Calculated properties

As2CaGa2O7 (space group R32) by DFT (r2SCAN) → ΔE_f -1.99 eV atom⁻¹